When the (100) surface of LaPt2GeSi (P4/nmm) (8.7 Å film) is calculated with PW91 (remark: doubtful: it includes the strain energy of another functional's geometry), the E_surf is 1.13 J m⁻². We ran WC on trigonal InBPSb(11-20) surface (P3m1, no. 156) (5.8 Å thick film) (remark: doubtful: it includes the strain energy of another functional's geometry) and found that its E_surf is 0.61 J m⁻².